Calculated properties

| compound | symmetry | experimental value | method | ρ [g/cm^3] | E_hull (compound itself excluded from the hull) [meV per atom] | cohesive energy [eV per atom] |
|---|---|---|---|---|---|---|
| ScYS3 | Pnma | ScYS3 (orthorhombic, Pna21): density = 3.63 g/cm³ (single crystal, X-ray density) | DFT-r2SCAN | 3.59 | 11 | 5.70 |